When the Zr-Rh-In compound Zr5Rh2In4 (Pbam, No. 55) (r2SCAN-relaxed structure, c < a < b) is calculated with r²SCAN + spin-orbit coupling, the product ρλ of resistivity and mean free path (constant mean free path, along a) is 88.2 ×10⁻¹⁶ Ω m², the product ρλ of resistivity and mean free path (constant mean free path, along b) is 183 ×10⁻¹⁶ Ω m², the product ρλ of resistivity and mean free path (constant mean free path, along c) is 14.9 ×10⁻¹⁶ Ω m² and the product ρλ of resistivity and mean free path (constant mean free path, from the conductivity's mean over directions) is 35.8 ×10⁻¹⁶ Ω m².